DFT results

optB86b-vdW on r²SCAN geometries gives Pd solute in tungsten carbide [P6̄m2] (rich limits set by the pure elements or spontaneous vacancies, ignoring other compounds) (remark: the same calculation in r2SCAN missed its lab check) an equilibrium activation energy of diffusion by W vacancies, from its most stable site (W-rich) of 9.57 eV and an equilibrium activation energy of diffusion by W vacancies, from its most stable site (C-rich) of 9.08 eV.
optB88-vdW on rev-vdW-DF2 geometries gives an ordered monolayer of the carboxylic acid C8H8O2 (R-COOH → RCOO* + ½ H2, R = benzyl) on clean Cu(111) (5.21 molecules per nm², 2 per cell) (remark: not checked against measurements; noisy by about 0.05 eV) a work function of the uncoated surface of 5.09 eV.
optB88-vdW on rev-vdW-DF2 geometries gives an ordered monolayer of the silanetriol C12H28O3Si (O-H* + R-Si(OH)3 → O-Si(OH)2R* + H2O, R = dodecyl) on hydroxylated wurtzite ZnO(0001), with 5.6 bridging OH per nm² (3.7 molecules per nm², 2 per cell) (remark: not checked against measurements; the polar slab has an unscreened field; the silanes aren't cross-linked; protons moved, so the layer isn't quite the equation's product; includes a rearrangement of the surface) a reaction energy per molecule (from the uncoated surface and the gas, negative if favourable) of -2.91 eV.
ωB97M-V/C-PCM//B3LYP-D4 predicts that the oxidation reaction of GeH(SiH₃)(OH)-SiH₃ (cluster representation of SiGe) at its Ge–Si bond with the aqueous H₂O₂/F⁻ system (3 further explicit waters, etchant at 1 mol/L, its parts already together, multistep oxidation) (remark: this method missed its lab check; ωB97M-V's barriers for Ge and SiGe are far above those from measured etch rates) has a Gibbs energy barrier at 25 °C (largest rise from the reactants or any minimum reached first) of 89.3 kJ/mol and a log10 of the Eyring rate per bond in s⁻¹ (25 °C, 1 mol/L of preassociated etchant) of -2.9.
RPBE on rescaled rev-vdW-DF2 geometries gives Mo in place of one Al atom 4.2 Å below the Al/Ru-terminated RuAl(110) surface (remark: the same calculation in rev-vdW-DF2 missed its lab check on pure metals) a substitution energy (Mo taken from solid Mo, Al returned to solid Al) of 0.57 eV.
r²SCAN+rVV10 predicts that a short-circuited Pt(111)/wurtzite Al₀.₆₇Sc₀.₃₃N(0001)/Pt(111) capacitor (8 cation planes thick, ordered alloy with zigzag chains of the rarer cation, fcc Pt strained to fit the film, abrupt single-domain model, with Ga in place of all the outermost cations at its top interface, at the bottom electrode) (remark: this method missed its lab check; includes any change in the interface's bonding) has a change in the electron barrier on polarization switching (pointing away from the electrode minus toward it) of -0.43 eV and an effective screening length of -0.017 Å.
r²SCAN ΔSCF on HSE06 geometries predicts that a Si atom (bonded to 2 O at 1.66 to 1.73 Å and 1 C at 1.99 Å; 2.7 Å from the defect's centre; 1.4 Å into the amorphous SiO2 from the interface) at interstitial C (charge -1; spin moment 1 μB; 0.9 Å into the 4H-SiC from the interface) in a stack of SiO₂ on (11̄00)-oriented SiC (4H polytype) (remark: atoms' shifts narrowly missed their lab check; one small model of the interface; the mean of any spin-split line; includes a wider rearrangement of the stack; atoms move off their sites; the frozen core made Si's shifts 12% too large in test molecules) has a core-level Si 2p binding-energy shift (relative to the same atom without the defect) of -2.00 eV.
RPBE on rescaled rev-vdW-DF2 geometries predicts that subsurface interstitial Si under the Al-terminated γ-TiAl(110) surface (indices of the four-atom cell, 1.5 Si atoms/nm², most stable site up to 2.15 Å deep) (remark: the same calculation in rev-vdW-DF2 missed its lab check on pure metals; a whole plane shifted sideways, so it may depend on the slab's size; metastable, as a structure with a displaced host atom lies over 1 eV lower) has an absorption energy (Si taken from solid Si, negative if exothermic) of 1.86 eV.
DFT (r2SCAN) gives Ni migration by the vacancy mechanism in IrSi [Pnma] (on Si's site, paired with a vacancy of Si, axes b < a < c) a Bader charge of Ni (at the transition state) of 0.09 e, a magnetic moment of Ni (at the transition state) of 0.54 μB, a relaxation volume (at the transition state) of -2.2 Å³, a shortest Ni-Si distance (at the transition state) of 2.21 Å and a shortest Ni-Ir distance (at the transition state) of 2.50 Å.
RPBE//rev-vdW-DF2 predicts that the reaction MoOCl4(g) + 4 SiH2I2(g) → MoSi2(s) + SiCl4(g) + SiI2(g) + H2O(g) + 6 HI(g) (remark: this method missed its lab check, putting depositions too far uphill) has an electronic reaction energy of 1.41 eV, a reaction free energy with each gas at 1 bar (200 °C) of -0.97 eV, a reaction free energy with each gas at 1 bar (300 °C) of -1.43 eV and a reaction free energy with each gas at 1 bar (400 °C) of -1.89 eV.
hybrid DFT (HSE06) predicts that F replacing C adjacent to a Si-on-C antisite defect in 4H-silicon carbide (in its lowest form at each charge) (remark: not checked against measurements) has a transition level above valence band (+3/+1) of 0.49 eV, a pressure coefficient of the transition level's height above the valence band (+3/+1) of -7 meV/GPa and a pressure coefficient of the transition level's depth below the conduction band (+3/+1) of 9 meV/GPa.
DFT (r2SCAN) predicts that P on Te's site next to interstitial H in ZnTe [F-43m] (charge 0, C3v symmetry, local vibrational mode: the 3rd highest of 7 found about its light atoms, 2-fold degenerate) (remark: the defect has a further local mode, which wasn't calculated) has a harmonic wavenumber of 324 cm-1, a harmonic wavenumber (64-site cell, one k-point) of 324 cm-1 and a harmonic wavenumber (D in place of the defect's H) of 306 cm-1.
RPBE//r²SCAN+rVV10 gives the removal of one surface atom as CoO(g) on CoSi₂(111) with an Si-Co-Si surface trilayer, originally bare, with an adsorbed O density of 8.2 atoms nm⁻² (1.10 nm² cell) (remark: not checked against measurements; a rebuilt layer, which a real surface needn't reach; an upper bound) a removal energy (at the easiest site found, with any ligands taken from the surface) of 6.89 eV.
DFT (r2SCAN) gives an additional O atom in a-W₆₄B₂₀N₁₆ (in one cell, at the most stable site, with nearby atoms W 1.99, W 2.19, W 2.21, W 2.27 Å away) (remark: a most stable site has a host atom moved to another place, and a lower one may have been missed; a learned potential made the glass) a vibrational frequency of O in the fixed host (lowest of three modes) of 348 cm⁻¹, a vibrational frequency of O in the fixed host (middle of three modes) of 352 cm⁻¹ and a vibrational frequency of O in the fixed host (highest of three modes) of 570 cm⁻¹.
r²SCAN+rVV10 gives Br-covered Rh(100) at a coverage of 7.0 Br atoms/nm², starting from the clean surface (1.15 nm² cell) (remark: from a provisional projection; its electronic state is in doubt; r2SCAN+rVV10's magnetism here may be an artefact) a mean ICOHP of the intact back bonds to Rh before the modification (surface Rh bonded to 2 Br of the added atoms) of -1.33 eV and a mean ICOHP of the intact back bonds to Rh after the modification (surface Rh bonded to 2 Br of the added atoms) of -1.20 eV.
HSE06 on r²SCAN geometries predicts that a Ga atom (bonded to 4 O at 1.85 to 1.88 Å) in In-Ga-Zn oxide (amorphous, 3:2:1 metal atomic ratio) (defect-free, quenched sample 6) (remark: such values missed their lab check; a learned potential made the glass) has a quadrupole coupling C_Q of ⁷¹Ga of 11.4 MHz.
PBEsol ΔSCF on r²SCAN+rVV10 geometries gives a Cl atom (in ClMoO2; bonded to Mo) of the adsorbed product of the step MoO2Cl2 → MoO2Cl* + Cl* on W(110)-(2×1) with 0.5 ML of O in threefold hollow sites (coverage 0.88 per nm²) (remark: its lab check passed, but had no case like this; the product may have lower forms) a core-level Cl 2p3/2 binding energy (from the Fermi level, calibrated to one measured line) of 198.25 eV.
hybrid DFT (HSE06) gives F on O's site in amorphous In-Ga-Zn oxide (In:Ga:Zn = 1:1:2) (at an O site originally bonded to Zn at 1.93 Å, Zn at 2.01 Å, In at 2.08 Å, Zn at 2.11 Å, Fermi level at the conduction band minimum, against ½F2 and ½O2) (remark: a learned potential made the glass; not checked against measurements; one site in one model; includes a lasting rearrangement of the glass) a formation energy (charge +1) of -0.98 eV.
rev-vdW-DF2 predicts that an ordered monolayer of the phosphonic acid C11H25O3P (R-PO(OH)2 → RPO3H* + ½ H2, R = undecyl) on bare Ta(110) (3.72 molecules per nm², 2 per cell) (remark: this kind of calculation missed its lab check) has a monolayer thickness (from the uncoated surface's top atom to the molecules', not counting H) of 12.7 Å.
hybrid DFT (HSE06) predicts that Ca replacing Al adjacent to F replacing O in alpha-aluminum oxide (charge -1, spin 1/2, about C1 symmetry, nucleus: O with 4 Al at 1.86 to 2.02 Å, 2.02 Å from the atom with the most spin) (remark: this charge is never the stable one) has a principal ¹⁷O hyperfine value (smallest in size) of -56.1 MHz, a principal ¹⁷O hyperfine value (middle in size) of -56.3 MHz, a principal ¹⁷O hyperfine value (largest in size) of -70.7 MHz and a core-polarization part of the isotropic ¹⁷O hyperfine coupling of 2.61 MHz.
harmonic transition-state theory on optB88-vdW//rev-vdW-DF2 gives the reaction TiCl4* → TiCl3* + Cl* on Al-terminated Al3Ti(110) precovered with 17.1 H per nm² (1.4 nm² cell) (remark: the same calculation in rev-vdW-DF2 missed its lab check on clean surfaces' barriers; an adsorbed state may be short-lived; the search may have missed a lower arrangement of the layer; may be too fast, as any rise to the separated fragments isn't counted) a log10 of the forward rate constant in s⁻¹ (200 °C) of 10.7, a log10 of the forward rate constant in s⁻¹ (300 °C) of 10.9 and a log10 of the forward rate constant in s⁻¹ (400 °C) of 11.0.
DFT (r2SCAN) predicts that N replacing O adjacent to Si replacing La in hexagonal lanthana [P3̄m1] (charge +2, at a 4-fold site of O, C1 symmetry, local vibrational mode: the 5th highest of 5, shared by the defect's N and Si) has a share of the mode's kinetic energy (on the defect's N) of 0.52, a share of the mode's kinetic energy (on an O 1.53 Å from the defect's N) of 0.28, a share of the mode's kinetic energy (on the defect's Si) of 0.14, a share of the mode's kinetic energy (on an O 1.65 Å from the defect's Si) of 0.02 and an angle of the motion from the c axis (for the defect's N) of 87 degrees.
harmonic transition-state theory on r²SCAN+rVV10//rev-vdW-DF2 gives the reaction Ir(CH2CHCH2)3* → Ir(CH2CHCH2)2(CH2CCH2)* + H* on Ir(111) precovered with 3.7 NH per nm² (1.61 nm² cell) (remark: the same calculation in rev-vdW-DF2 missed its lab check on clean surfaces' barriers; counts from the reactant's rearranged layer; the top may be too high, as its layer is in a higher form than the reactant's; the search may have missed a lower arrangement of the layer; the barrier may be too low, as DFT didn't follow the whole path; any barrier to entering the layer is left out; may be too fast, as any rise to the separated fragments isn't counted) a log10 of the reaction probability per collision from the gas (300 °C, if the layer doesn't block it) of 0.0.
DFT (r2SCAN) predicts that a N self-interstitial adjacent to a N self-interstitial in wurtzite aluminum nitride (charge -1, C1 symmetry, local vibrational mode: the 2nd highest of 3 found about its light atoms, mainly a stretch of N-N) (remark: the defect has a further local mode, which wasn't calculated) has an isotope shift of the harmonic wavenumber (¹⁵N in place of ¹⁴N at both of the defect's N) of -19.1 cm-1 and an isotope shift of the harmonic wavenumber (¹⁵N in place of ¹⁴N at an N 1.44 Å from the defect's N) of -14.2 cm-1.
harmonic transition-state theory on optB88-vdW//rev-vdW-DF2 predicts that Ni(PF₃)₂* dissociation to Ni(PF₃)* + PF₃* on Ni₂Al₃(101̄1)-Al (remark: the same calculation in rev-vdW-DF2 missed its lab check on barriers; an adsorbate has partly split) has a log10 of the backward rate constant in s⁻¹ (300 °C, per site at unit coverages) of -1.5.
HSE06 on r²SCAN geometries gives an O atom (bonded to 2 Ga and 2 Zn at 1.86 to 2.22 Å) in In-Ga-Zn oxide (amorphous, 1:4:1 metal atomic ratio) (defect-free, quenched sample 5) (remark: such values missed their lab check; a learned potential made the glass) a quadrupole coupling C_Q of ¹⁷O of 3.93 MHz.
hybrid DFT (HSE06) gives a Ga-on-As antisite defect adjacent to N replacing As in ZB gallium(III) arsenide (in its lowest form at each charge) (remark: the spin is unsure) a transition level above the valence band top at a hydrostatic volume change of -1.5% (0/-1) of 0.500 eV, a transition level above the valence band top at a hydrostatic volume change of +1.5% (0/-1) of 0.508 eV, a transition level above the valence band top at -2% biaxial strain in the (001) plane in the most favourable orientation (0/-1) of 0.424 eV, a transition level above the valence band top at +2% biaxial strain in the (001) plane in the most favourable orientation (0/-1) of 0.328 eV, a transition level above the valence band top at -1% strain under uniaxial stress along [110] in the most favourable orientation (0/-1) of 0.436 eV and a transition level above the valence band top at +1% strain under uniaxial stress along [110] in the most favourable orientation (0/-1) of 0.478 eV.
r²SCAN+rVV10 gives polar orthorhombic ZrO₂ (space group 29) with a cation-site Sn fraction of 6.25% ((001) film at -2% biaxial strain, one quasi-random Zr30Sn2O64 cell, single domain, axis 1 the long one and 3 along the polarization as counted from fluorite) (remark: not checked against measurements) an elastic constant C44 of 93 GPa, an elastic constant C55 of 98 GPa and an elastic constant C66 of 145 GPa.
HSE06 ΔSCF on r²SCAN+rVV10 geometries predicts that an O atom (in C10H10O3Sc; bonded to C and O; accepting an H bond from O; one of 2 alike) of the adsorbed product of the step O-Sc(C5H5)2* + O3 → O-Sc(C5H5)(C5H5O3)* (earlier: ScCp3 binds at O-H and loses Cp as CpH) on α-cristobalite SiO2(101) with 4.9 single silanols per nm² (coverage 0.61 per nm²) (remark: its lab check passed, but had no case like this; the product may have lower forms; less sure, as electrons probably drifted into a level that the hole pulls down) has a core-level O 1s binding energy (from the vacuum level of the adsorbate-free surface, calibrated to one measured line) of 538.94 eV and a core-level O 1s binding-energy shift (relative to the substrate's own line) of 0.98 eV.
r²SCAN+rVV10 predicts that the band of the bend of SH bonded to Ge and Hf (the higher in wavenumber of 2 such; one mode per cell) at the reacting site after the step S-H* + HfCl4 → S-HfCl3* + HCl on Ge(100)-(2×1), with one SH and one H on each dimer, and every SH on the same side of the row (1.3 nm² cell) (remark: not checked against measurements; the product may have lower forms) has an infrared intensity (per cell, field normal to the surface) of 0.0 km/mol.
r²SCAN+rVV10//rev-vdW-DF2 gives the reaction CH3CH2OH* → CH2CH2OH* + H* on Ru(0001) precovered with 2.9 tmm per nm² (1.02 nm² cell, tmm: trimethylenemethane) (remark: the same calculation in rev-vdW-DF2 missed its lab check on clean surfaces' barriers) an activation barrier from the adsorbed reactant of 1.08 eV, a reverse activation barrier from the separately adsorbed products of 0.96 eV and an energy of the transition state relative to the gas-phase reactant of 0.71 eV.
r²SCAN+rVV10//rev-vdW-DF2 predicts that the dissociation of adsorbed AlCl₃ into adsorbed AlCl₂ and Cl on Al/Rh-terminated RhAl(110) with 15.8 preadsorbed Al atoms per nm² (1.01 nm² cell) (remark: the same calculation in rev-vdW-DF2 missed its lab check on clean surfaces' barriers; the surface itself rearranges) has an activation barrier from the adsorbed reactant of 0.18 eV and an energy of the transition state relative to the gas-phase reactant of -1.61 eV.